DFT results

According to DFT-HSE06, a neutral Si-on-C antisite in GeSiC (P-3m1) (24-atom cell) has a DOS within ~0.4 eV of E_F of 0.042 states/eV per atom.